{"compound": "HfNb2TiO8", "space_group": "C2, no. 5", "system": "point defect Vac_O^× (next to 2 Nb and 1 Ti), relative to the pure elements, supercell of 36 atoms", "method": "DFT-HSE06", "remark": "doubtful: it includes the strain energy of another functional's geometry", "formation energy E_f [eV]": 4.8}
{"compound": "V5Cr", "space_group": "Cmmm, no. 65", "system": "neutral vanadium antisite on the chromium site, chromium-rich, 24 atoms/cell", "method": "DFT-r2SCAN", "formation energy E_f [eV]": -0.1}
{"compound": "Ge9Si5", "space_group": "Cm, no. 8", "system": "point defect Si_Ge^× (site 8 of 9), silicon-rich, 42 atoms/cell", "method": "DFT-r2SCAN", "formation energy E_f [eV]": 0.0}
{"compound": "Ta13W3", "space_group": "Amm2, no. 38", "system": "point defect Vac_W^× (next to 7 Ta and 1 W), tungsten-rich, 32 atoms/cell", "method": "MACE-MPA-0 (machine-learned potential)", "formation energy E_f [eV]": 3.2}